First-principles data

Compound & Space group & Case & Functional & Work function [eV] \\
\hline
intermetallic HfRhCuZn(110) & F-43m & 6.6 Å thin film & r2SCAN & 4.27 \\